| Formula | Space group | Method | Result |
|---|---|---|---|
| CaYCu2Si4 | No. 38 | r²SCAN | calcium 3d density of states at the Fermi energy per eV per calcium atom 0.20; yttrium 4d density of states at the Fermi energy per eV per yttrium atom 0.41; copper 3d density of states at the Fermi energy per eV per copper atom 0.085; silicon 3p density of states at the Fermi energy per eV per silicon atom 0.19 |
| HfVCo | No. 38 | r²SCAN | hafnium 5d density of states at the Fermi energy per eV per hafnium atom 0.62; vanadium 3d density of states at the Fermi energy per eV per vanadium atom 0.83; cobalt 3d density of states at the Fermi energy per eV per cobalt atom 0.77 |
| TiNbFeCo | No. 216 | r²SCAN | titanium 3d density of states at the Fermi energy per eV per titanium atom 0.69; niobium 4d density of states at the Fermi energy per eV per niobium atom 0.87; iron 3d density of states at the Fermi energy per eV per iron atom 0.48; cobalt 3d density of states at the Fermi energy per eV per cobalt atom 0.25 |
| Sc8PTe3Se3 | No. 166 | r²SCAN | scandium 3d density of states at the Fermi energy per eV per scandium atom 0.70; phosphorus 3p density of states at the Fermi energy per eV per phosphorus atom 0.017; tellurium 5s density of states at the Fermi energy per eV per tellurium atom 0.003; tellurium 5p density of states at the Fermi energy per eV per tellurium atom 0.055; selenium 4p density of states at the Fermi energy per eV per selenium atom 0.035 |
| Pd9Cu2Bi | P4/mmm | r²SCAN | palladium 4d density of states at the Fermi energy per eV per palladium atom 0.94; copper 3d density of states at the Fermi energy per eV per copper atom 0.18; bismuth 6s density of states at the Fermi energy per eV per bismuth atom 0.048; bismuth 6p density of states at the Fermi energy per eV per bismuth atom 0.36 |
| La5GeBi2 | No. 55 | r2SCAN+rVV10 | lanthanum 5d density of states at the Fermi energy per eV per lanthanum atom 1.22; lanthanum 4f density of states at the Fermi energy per eV per lanthanum atom 0.085; germanium 4s density of states at the Fermi energy per eV per germanium atom 0.029; germanium 4p density of states at the Fermi energy per eV per germanium atom 0.15; bismuth 6s density of states at the Fermi energy per eV per bismuth atom 0.006; bismuth 6p density of states at the Fermi energy per eV per bismuth atom 0.069 |
| Mn4Zn5 | No. 139 | r²SCAN | manganese 3d density of states at the Fermi energy per eV per manganese atom 0.57; zinc 3d density of states at the Fermi energy per eV per zinc atom 0.008 |
| ZrCoAl4 | No. 51 | r²SCAN | zirconium 4d density of states at the Fermi energy per eV per zirconium atom 1.65; cobalt 3d density of states at the Fermi energy per eV per cobalt atom 0.97; aluminum 3p density of states at the Fermi energy per eV per aluminum atom 0.19 |
| Sr2Pd2Cu15 | R-3m | r²SCAN | strontium 4d density of states at the Fermi energy per eV per strontium atom 0.35; palladium 4d density of states at the Fermi energy per eV per palladium atom 0.21; copper 3d density of states at the Fermi energy per eV per copper atom 0.091 |
| CrRh5Al4 | No. 123 | r²SCAN | chromium 3d density of states at the Fermi energy per eV per chromium atom 1.69; rhodium 4d density of states at the Fermi energy per eV per rhodium atom 0.53; aluminum 3p density of states at the Fermi energy per eV per aluminum atom 0.090 |
| Mg2Pd4Cu2B | I4/mmm | r²SCAN | palladium 4d density of states at the Fermi energy per eV per palladium atom 0.21; copper 3d density of states at the Fermi energy per eV per copper atom 0.12; boron 2p density of states at the Fermi energy per eV per boron atom 0.52 |
| Pt2Zn3Sn2 | P63/mmc | r²SCAN | platinum 5d density of states at the Fermi energy per eV per platinum atom 0.14; zinc 3d density of states at the Fermi energy per eV per zinc atom 0.007; tin 5s density of states at the Fermi energy per eV per tin atom 0.057; tin 5p density of states at the Fermi energy per eV per tin atom 0.32 |
| BaPd2BiAs | No. 11 | r²SCAN | barium 5d density of states at the Fermi energy per eV per barium atom 0.42; palladium 4d density of states at the Fermi energy per eV per palladium atom 0.35; bismuth 6s density of states at the Fermi energy per eV per bismuth atom 0.020; bismuth 6p density of states at the Fermi energy per eV per bismuth atom 0.70; arsenic 4s density of states at the Fermi energy per eV per arsenic atom 0.060; arsenic 4p density of states at the Fermi energy per eV per arsenic atom 0.46 |
| Y2AsSe | No. 166 | r²SCAN | yttrium 4d density of states at the Fermi energy per eV per yttrium atom 0.57; arsenic 4s density of states at the Fermi energy per eV per arsenic atom 0.004; arsenic 4p density of states at the Fermi energy per eV per arsenic atom 0.070; selenium 4p density of states at the Fermi energy per eV per selenium atom 0.075 |
| Ca2CuGa7 | No. 99 | r²SCAN | calcium 3d density of states at the Fermi energy per eV per calcium atom 0.17; copper 3d density of states at the Fermi energy per eV per copper atom 0.059; gallium 4s density of states at the Fermi energy per eV per gallium atom 0.035; gallium 4p density of states at the Fermi energy per eV per gallium atom 0.18 |
| Ag4AuZn3 | No. 25 | r²SCAN | silver 4d density of states at the Fermi energy per eV per silver atom 0.040; gold 5d density of states at the Fermi energy per eV per gold atom 0.067; zinc 3d density of states at the Fermi energy per eV per zinc atom 0.004 |
| ZrTaB3 | Cmcm | r²SCAN | zirconium 4d density of states at the Fermi energy per eV per zirconium atom 0.21; tantalum 5d density of states at the Fermi energy per eV per tantalum atom 0.34; boron 2p density of states at the Fermi energy per eV per boron atom 0.047 |
| MgZr2Sn | No. 123 | r²SCAN | zirconium 4d density of states at the Fermi energy per eV per zirconium atom 1.27; tin 5s density of states at the Fermi energy per eV per tin atom 0.012; tin 5p density of states at the Fermi energy per eV per tin atom 0.18 |
| Zr8Bi2S | C2/m | r²SCAN | zirconium 4d density of states at the Fermi energy per eV per zirconium atom 0.75; bismuth 6s density of states at the Fermi energy per eV per bismuth atom 0.015; bismuth 6p density of states at the Fermi energy per eV per bismuth atom 0.13; sulfur 3p density of states at the Fermi energy per eV per sulfur atom 0.066 |
| Sc4Cr2In3C3 | No. 15 | r²SCAN | scandium 3d density of states at the Fermi energy per eV per scandium atom 0.23; chromium 3d density of states at the Fermi energy per eV per chromium atom 0.63; indium 5s density of states at the Fermi energy per eV per indium atom 0.063; indium 5p density of states at the Fermi energy per eV per indium atom 0.29; carbon 2p density of states at the Fermi energy per eV per carbon atom 0.14 |
| Fe2AlSi | No. 123 | r²SCAN | iron 3d density of states at the Fermi energy per eV per iron atom 1.15; aluminum 3p density of states at the Fermi energy per eV per aluminum atom 0.094; silicon 3p density of states at the Fermi energy per eV per silicon atom 0.083 |
| Sc2ZrTe4 | No. 12 | r2SCAN+rVV10 | scandium 3d density of states at the Fermi energy per eV per scandium atom 0.34; zirconium 4d density of states at the Fermi energy per eV per zirconium atom 0.67; tellurium 5s density of states at the Fermi energy per eV per tellurium atom 0.001; tellurium 5p density of states at the Fermi energy per eV per tellurium atom 0.046 |
| Ti6NbIn5 | No. 65 | r²SCAN | titanium 3d density of states at the Fermi energy per eV per titanium atom 1.18; niobium 4d density of states at the Fermi energy per eV per niobium atom 0.63; indium 5s density of states at the Fermi energy per eV per indium atom 0.014; indium 5p density of states at the Fermi energy per eV per indium atom 0.19 |
| LaNiRhGaSn | No. 129 | r²SCAN | tin 5s density of states at the Fermi energy per eV per tin atom 0.055; tin 5p density of states at the Fermi energy per eV per tin atom 0.42 |
| TiNiP | No. 62 | r²SCAN | titanium 3d density of states at the Fermi energy per eV per titanium atom 1.12; nickel 3d density of states at the Fermi energy per eV per nickel atom 0.53; phosphorus 3p density of states at the Fermi energy per eV per phosphorus atom 0.11 |
| Pd2Ge3 | No. 62 | r²SCAN | palladium 4d density of states at the Fermi energy per eV per palladium atom 0.10; germanium 4s density of states at the Fermi energy per eV per germanium atom 0.034; germanium 4p density of states at the Fermi energy per eV per germanium atom 0.20 |
| Ta3Al | No. 63 | r²SCAN | tantalum 5d density of states at the Fermi energy per eV per tantalum atom 0.44; aluminum 3p density of states at the Fermi energy per eV per aluminum atom 0.13 |
| La3Cu3Zn | No. 63 | r²SCAN | lanthanum 5d density of states at the Fermi energy per eV per lanthanum atom 1.42; lanthanum 4f density of states at the Fermi energy per eV per lanthanum atom 0.15; copper 3d density of states at the Fermi energy per eV per copper atom 0.094; zinc 3d density of states at the Fermi energy per eV per zinc atom 0.013 |
| BaAgGa2Ge | Imm2 | r²SCAN | barium 5d density of states at the Fermi energy per eV per barium atom 0.30; silver 4d density of states at the Fermi energy per eV per silver atom 0.061; gallium 4s density of states at the Fermi energy per eV per gallium atom 0.045; gallium 4p density of states at the Fermi energy per eV per gallium atom 0.26; germanium 4s density of states at the Fermi energy per eV per germanium atom 0.026; germanium 4p density of states at the Fermi energy per eV per germanium atom 0.31 |
| Sc5P4O | I4 | r²SCAN | scandium 3d density of states at the Fermi energy per eV per scandium atom 0.32; phosphorus 3p density of states at the Fermi energy per eV per phosphorus atom 0.059; oxygen 2p density of states at the Fermi energy per eV per oxygen atom 0.031 |
| Cr3N2 | No. 12 | r²SCAN | chromium 3d density of states at the Fermi energy per eV per chromium atom 0.58; nitrogen 2p density of states at the Fermi energy per eV per nitrogen atom 0.074 |
| Ni12Ga3Sn | No. 123 | r²SCAN | nickel 3d density of states at the Fermi energy per eV per nickel atom 0.61; gallium 4s density of states at the Fermi energy per eV per gallium atom 0.11; gallium 4p density of states at the Fermi energy per eV per gallium atom 0.14; tin 5s density of states at the Fermi energy per eV per tin atom 0.088; tin 5p density of states at the Fermi energy per eV per tin atom 0.16 |